First-principles data

* Y2TcO5 [C2/m, #12]: DFT (r2SCAN) computed least direct gap 1.99 eV